Within rev-vdW-DF2, gaseous MgNb2(C2H6O)2(OEt)12 (C2H6O has SMILES CCO) (from the crystal with space group P-1, 1 formula unit per primitive cell, an ordered model of a disordered crystal) is found to have a lowest harmonic vibrational frequency of 15 cm⁻¹.